Formula & Method & Remark & Result \\
\hline
a-Ge₄₁Te₃₉As₂₀ & r2SCAN+rVV10 & a learned potential made the glass & electronic dielectric constant 18.9; ε_s 33.9 \\
amorphous La54Hf46 oxynitride with 33% N & r2SCAN+rVV10 & a learned potential made the glass; this method failed its lab check; its conductivities tend to be low & AF thermal conductivity at 100 K 0.404 W/mK; AF thermal conductivity at 150 K 0.529 W/mK; AF thermal conductivity at 200 K 0.617 W/mK; AF thermal conductivity at 250 K 0.678 W/mK; AF thermal conductivity at 400 K 0.770 W/mK; AF thermal conductivity at 500 K 0.797 W/mK \\